DFT results

* the aqueous oxidation of the Ge-Si bond of Ge(SiH3)(OH)2-SiH3 (a cluster model of SiGe) by H2O2 with H3O⁺, 3 further explicit waters, etchant at 1 mol/L, its parts already together, multistep oxidation: ωB97M-V/C-PCM//B3LYP-D4 (remark: this method missed its lab check; ωB97M-V's barriers for Ge and SiGe are far above those from measured etch rates) effective activation Gibbs energy at 25 °C (maximum rise above the lowest preceding minimum, reactants included) 79.5 kJ mol⁻¹, log10(k_Eyring/s⁻¹) per bond at 25 °C with 1 mol/L pre-associated etchant -1.1
* the aqueous cleavage of the Si-O bond of Si(OSiH3)2F-OSiH3 (a cluster model of SiO2) by OH⁻, 3 further explicit waters, etchant at 1 mol/L, associative path: DLPNO-CCSD(T)/CBS//B3LYP-D4 plus ωB97M-V/SMD solvation (remark: this method missed its lab check) effective activation Gibbs energy at 25 °C (maximum rise above the lowest preceding minimum, reactants included) 53.1 kJ mol⁻¹, log₁₀(k_TST/s⁻¹) per bond (25 °C, [etchant] = 1 M) 3.5
* neutral Ga–P bond hydrolysis in Ga(OH)2(H2O)–PH2 (GaP cluster model) in water, 6 further explicit waters, in pure water, hydrolysis: ωB97M-V/C-PCM//B3LYP-D4 (remark: this method missed its lab check; the metal has fewer neighbors than in many solids, so may react far more easily than its film; the metal may hold too few waters; ωB97M-V's barriers on metals are below measured ones) effective activation Gibbs energy at 25 °C (maximum rise above the lowest preceding minimum, reactants included) 69.8 kJ mol⁻¹, decadic logarithm of the Eyring–Polanyi rate per bond in s⁻¹ at 25 °C in neat water 0.6
* wet-etch step in which aqueous HF2⁻ breaks the Ge-Si bond of the SiGe cluster model GeH2(OH)-SiH3, 3 further explicit waters, etchant at 1 mol/L, an alternative to the lowest path found, associative path: ωB97M-V/SMD//B3LYP-D4 (remark: this method missed its lab check; ωB97M-V's barriers for Ge and SiGe are far above those from measured etch rates) effective activation Gibbs energy at 25 °C (maximum rise above the lowest preceding minimum, reactants included) 147.0 kJ mol⁻¹
* F⁻ attack on SiH2(OSiH3)–OSiH3 (molecular model of hydrogen silsesquioxane) in water with cleavage of the Si–O bond, 3 further explicit waters, etchant at 1 mol/L, associative path: DLPNO-CCSD(T)/CBS//B3LYP-D4 plus ωB97M-V/SMD solvation (remark: this method missed its lab check; rough, as its top isn't a saddle) effective activation Gibbs energy at 25 °C (maximum rise above the lowest preceding minimum, reactants included) 124.0 kJ mol⁻¹, log₁₀(k_TST/s⁻¹) per bond (25 °C, [etchant] = 1 M) -8.9
* the aqueous cleavage of the Si-O bond of Si(CH3)(OH)2-OSiH3 (a cluster model of a low-k organosilicate) by HF with HCl, 3 further explicit waters, etchant at 1 mol/L, its parts already together, associative path: r2SCAN-D4/SMD//B3LYP-D4 (remark: this method missed its lab check) effective activation Gibbs energy at 25 °C (maximum rise above the lowest preceding minimum, reactants included) 59.4 kJ mol⁻¹, log10(k_Eyring/s⁻¹) per bond at 25 °C with 1 mol/L pre-associated etchant 2.4
* Si–Si bond scission by aqueous HF2⁻ in Si(SiH3)(SnH3)(OH)-SiH3 (SiGeSn cluster model), 3 further explicit waters, etchant at 1 mol/L, associative path: PBE0-D3(BJ)/SMD//B3LYP-D4 (remark: this method missed its lab check; B3LYP-D4 and ωB97M-V disagree, so the saddle may be misplaced) effective activation Gibbs energy at 25 °C (maximum rise above the lowest preceding minimum, reactants included) 96.5 kJ mol⁻¹, log₁₀(k_TST/s⁻¹) per bond (25 °C, [etchant] = 1 M) -4.1
* aqueous oxidation of the Ge-Ge bond of GeH2(GeH3)-GeH3 (a cluster model of germanium) by H2O2 with NH3, 3 further explicit waters, etchant at 1 mol/L, its parts already together, one-step oxidation: ωB97M-V/SMD//B3LYP-D4 (remark: this method missed its lab check; probably too high, as this functional overestimates saddles with a long O-O bond; ωB97M-V's barriers for Ge and SiGe are far above those from measured etch rates) effective activation Gibbs energy at 25 °C (maximum rise above the lowest preceding minimum, reactants included) 148.1 kJ mol⁻¹, log10(k_Eyring/s⁻¹) per bond at 25 °C with 1 mol/L pre-associated etchant -13.2
* aqueous scission of the germanium–oxygen bond in Ge(OH)3-OGeH3 (a molecular model for GeO2) by HF in the presence of H3O⁺, 3 further explicit waters, etchant at 1 mol/L, its parts already together, associative path: ωB97M-V/C-PCM//B3LYP-D4 (remark: this method missed its lab check) effective activation Gibbs energy at 25 °C (maximum rise above the lowest preceding minimum, reactants included) 43.7 kJ mol⁻¹, log10(k_Eyring/s⁻¹) per bond at 25 °C with 1 mol/L pre-associated etchant 5.1
* cleavage of the Ga–N bond by H3PO4 in water for the Ga(OH)2(H2O)-NH2 cluster model of GaN, 3 further explicit waters, etchant at 1 mol/L, a path on which the metal first binds the new group: ωB97M-V/C-PCM//B3LYP-D4 (remark: this method missed its lab check; the metal has fewer neighbors than in many solids, so may react far more easily than its film; the metal may hold too few waters; ωB97M-V's barriers on metals are below measured ones) effective activation Gibbs energy at 25 °C (maximum rise above the lowest preceding minimum, reactants included) 59.6 kJ mol⁻¹, log₁₀(k_TST/s⁻¹) per bond (25 °C, [etchant] = 1 M) 2.3
* the aqueous cleavage of the Zn-O bond of Zn(OH)(H2O)2-OZn(OH)(H2O)2 (a cluster model of an oxide of In, Ga, Zn or Sn, such as IGZO or ITO) by HF2⁻ with NH4⁺, 3 further explicit waters, etchant at 1 mol/L, its parts already together, a path on which the metal first binds the new group: ωB97M-V/SMD//B3LYP-D4 (remark: this method missed its lab check; the metal has fewer neighbors than in many solids, so may react far more easily than its film; the metal may hold too few waters; ωB97M-V's barriers on metals are below measured ones; forms with a further bridge, which can be much lower, were left out) activation free energy at 25 °C (largest rise from the reactants or any earlier minimum, on or off the pathway) 37.8 kJ mol⁻¹, log10(k_Eyring/s⁻¹) per bond at 25 °C with 1 mol/L pre-associated etchant 6.2
* cleavage by aqueous OH⁻ of the Si–N bond in the hydrogen-rich nitride or polysilazane cluster model SiH(NH2)2-NHSiH3, 3 further explicit waters, etchant at 1 mol/L, an alternative to the lowest path found, associative path: PBE0-D3(BJ)/SMD//B3LYP-D4 (remark: this method missed its lab check; ωB97M-V's Si-N barriers are far below those from measured etch rates) effective activation Gibbs energy at 25 °C (maximum rise above the lowest preceding minimum, reactants included) 56.3 kJ mol⁻¹